Computed values

[rev-vdW-DF2] HfSiTe, sheet, under +0.5% of biaxial strain in its plane (remark: doubtful): density of states N(E) averaged over approximately EF ± 0.4 eV = 0.266 states/eV per atom
[DFT (PBEsol)] NiMg3F8 (P2/m, #10), neutral V_F (site 3 of 4), 24-atom cell: total magnetization of the cell = 3 μB, highest spin moment of any atom = 1.420 μB
[DFT (PBEsol)] LaYNb2O8 (C2), Mo substituting for Nb (site 2 of 2), 1 in 4: energy of substitution = 3.3 eV
[DFT (PBEsol)] CoPtO2 delafossite, (11-20) surface, 8.4 Å film: γ_surf = 1.9 J m⁻²